Simulation summary

According to PBE+D3, CsHF2 (I4/mcm) has a V/N of 18.6 Å³ per atom.
At the PET-MAD-S 1.6 (machine-learned potential) level, monoclinic Ge3Sn2Si3 (Cm) shows a V/N of 25.9 Å³ per atom.
At the MACE-MPA-0 (machine-learned potential) level, Na2Zn2CSe (P4mm) shows a V/N of 21.1 Å³ per atom.
According to RPBE, tetragonal SiGeC2 (P4/mmm) has a V/N of 9.7 Å³ per atom.